DFT-r2SCAN gives tetragonal Ba2CaO4Sr (P4/mmm) (remark: doubtful: two programs disagree under PBEsol) an excess enthalpy over a mechanical mixture of Pm-3m Sr3CaO4 and Pm-3m Ba3CaO4 of 31.38 meV/atom.